Task: estimate the optB88-vdW result for ordered InSe₀.₅S₀.₅ in R3m, #160.
Answer: mean electron mass 0.08 electron masses

Q: What does PBEsol give for ZnS in P3m1, #156 (-1.2% uniaxial strain parallel to [0001])?
A: The mean electron mass is 0.17 electron masses.
Measurements on unstrained ZnS (phase not stated) find an electron mass of 0.28 m_e (at Γ).

Task: estimate the PBE result for a nanosheet of PtSn₂S₅Se (remark: doubtful).
Answer: mean electron mass 0.87 electron masses

Task: estimate the PBE result for ordered CuIn₀.₅Al₀.₅O₂ in P3̄m1, #164 (under biaxial strain of +1.6% in the (0001) plane).
Answer: mean electron mass 0.55 electron masses

Task: estimate the PBEsol result for Ge9Si in Imm2 (remark: doubtful: the gap is so narrow that the bands may be inverted).
Answer: mean electron mass 0.11 electron masses

Q: What does PBEsol+D3(BJ) give for zinc-blende AlP (under biaxial strain of +1.6% in the (001) plane)?
A: The mean electron mass is 0.33 electron masses.

Q: What does LAK give for NbYO₄ in Cmmm, #65 (at 12 GPa)?
A: The mean electron mass is 0.87 electron masses.

Task: estimate the PBE result for Ti₂SrPbO₆ in Amm2, #38.
Answer: mean electron mass 0.72 electron masses

Q: What does r²SCAN+rVV10 give for Zr₂HfO₆ in C2, #5?
A: The mean electron mass is 0.62 electron masses.

Q: What does LDA give for TiSc₂ZnO₆ in R3, #146?
A: The mean electron mass is 1.81 electron masses.

Task: estimate the r²SCAN result for HfSiO₄ in P4̄2₁m, #113 (at 5 GPa).
Answer: mean electron mass 1.61 electron masses

Q: What does r²SCAN give for Y₂Mg₃P₄ in P4̄3m, #215?
A: The mean electron mass is 0.44 electron masses.

Task: estimate the TPSS result for BiSb₃Se₄Te₂ in Pm, #6 (under biaxial strain of +3% in the (001) plane) (remark: doubtful: the gap is so narrow that the bands may be inverted).
Answer: mean electron mass 0.12 electron masses

Task: estimate the PBE+D3(BJ) result for PtHfS₄ in P2/m, #10.
Answer: mean electron mass 0.46 electron masses

Q: What does optB88-vdW give for Nb₂ZnCdS₇ in C2, #5 (under biaxial strain of +0.75% in the (001) plane) (remark: doubtful)?
A: The mean electron mass is 1.26 electron masses.

Task: estimate the GLLB-SC result for ordered Mg₀.₂₅Cd₀.₅Hg₀.₂₅Se in Pmm2, #25 (+3% uniaxial strain parallel to [010]).
Answer: mean electron mass 0.11 electron masses

Task: estimate the PBEsol result for ZnScInO₄ in R3m, #160 (+1.5% uniaxial strain parallel to [11̄00]).
Answer: mean electron mass 0.25 electron masses

Q: What does PBE give for C₂SiN₄ in Cc, #9 (remark: doubtful: the k-points may have missed a band edge, or a crossing of bands)?
A: The mean electron mass is 1.33 electron masses.

Q: What does LDA give for BaSnCl4 in R-3m?
A: The mean electron mass is 0.71 electron masses.

Task: estimate the PBE result for GeSi2O6 in C2 (+1% biaxial strain in the (100) plane).
Answer: mean electron mass 0.55 electron masses

Task: estimate the r²SCAN result for MgZnSe2 in R-3m.
Answer: mean electron mass 0.24 electron masses

Task: estimate the mBJ result for GeSc₂Se₂Te₂ in I4̄m2, #119 (under biaxial strain of +1% in the (001) plane).
Answer: mean electron mass 0.57 electron masses

Q: What does PBE give for Rb₄Si₂GeCS₂ in Cm, #8 (+0.8% uniaxial strain parallel to [100])?
A: The mean electron mass is 0.25 electron masses.

Q: What does r²SCAN give for Al₂ScYO₆ in P2₁/c, #14?
A: The mean electron mass is 0.58 electron masses.

Q: What does LDA give for a nanosheet of CdBr₂?
A: The mean electron mass is 0.43 electron masses.

Task: estimate the WC result for ScIn₂Cu₃O₆ in P3̄m1, #164.
Answer: mean electron mass 0.51 electron masses

Q: What does r²SCAN give for K2NiF4-type TiSr₂O₄ (at 6 GPa) (remark: doubtful)?
A: The mean electron mass is 0.63 electron masses.

Q: What does PBE give for InAlO3 in R-3c?
A: The mean electron mass is 0.27 electron masses.

Q: What does GLLB-SC give for ordered CuScS₁.₅Se₀.₅ in C2, #5 (at 1.5 GPa)?
A: The mean electron mass is 0.94 electron masses.

Task: estimate the PBE result for ordered Hf₀.₅Zr₀.₂₅Ti₀.₂₅O₂ in Cmm2, #35 (-3% uniaxial strain parallel to [100]) (remark: doubtful).
Answer: mean electron mass 1.67 electron masses

Q: What does LDA give for ordered K₀.₅Na₀.₅MgAs in P4mm, #99?
A: The mean electron mass is 0.11 electron masses.

Q: What does PBEsol give for NaPdPSe4 in I4/mcm (-1.5% biaxial strain in the (100) plane, other dimensions held)?
A: The mean electron mass is 0.35 electron masses.